A nearest-neighbor O_{N}–V_{Al} pair in AlN (charge -1, spin 1/2, about C1 symmetry, nucleus: N with 3 Al at 1.80 Å, 3.45 Å from the atom with the most spin) was studied in HSE06, where its principal ¹⁴N hyperfine value (smallest in size) equals 1.21 MHz, its principal ¹⁴N hyperfine value (middle in size) equals 1.23 MHz, its principal ¹⁴N hyperfine value (largest in size) equals 8.84 MHz and its core-polarization part of the isotropic ¹⁴N hyperfine coupling equals -2.44 MHz.

Within HSE06, Fe_{Si} in β-Si3N4 [P6_3/m] (charge 0, spin 2, about Cs symmetry, nucleus: N with 2 Si at 1.70 to 1.71 Å and 1 Fe at 1.86 Å, 1.86 Å from the atom with the most spin, mean of 2 alike) (remark: the ground state is unsure) is found to have a principal ¹⁴N hyperfine value (smallest in size) of 3.87 MHz, a principal ¹⁴N hyperfine value (middle in size) of 4.98 MHz, a principal ¹⁴N hyperfine value (largest in size) of 8.75 MHz and a core-polarization part of the isotropic ¹⁴N hyperfine coupling of -1.51 MHz.

Within HSE06, Zn_{Si} in Si2N2O [Cmc2_1] (charge -1, spin 1/2, about C1 symmetry, nucleus: N with 3 Si at 1.72 to 1.73 Å, 2.72 Å from the atom with the most spin) is found to have a principal ¹⁴N hyperfine value (smallest in size) of -0.21 MHz, a principal ¹⁴N hyperfine value (middle in size) of -0.37 MHz, a principal ¹⁴N hyperfine value (largest in size) of 8.01 MHz and a core-polarization part of the isotropic ¹⁴N hyperfine coupling of -2.64 MHz.

A vacancy of Ga in wurtzite GaN [P63mc] (charge -2, spin 1/2, about Cs symmetry, nucleus: N with 4 Ga at 1.94 to 1.96 Å, 2.97 Å from the atom with the most spin, mean of 2 alike) was studied in HSE06, where its principal ¹⁴N hyperfine value (smallest in size) equals 2.97 MHz, its principal ¹⁴N hyperfine value (middle in size) equals 2.97 MHz, its principal ¹⁴N hyperfine value (largest in size) equals 8.97 MHz and its core-polarization part of the isotropic ¹⁴N hyperfine coupling equals -1.87 MHz.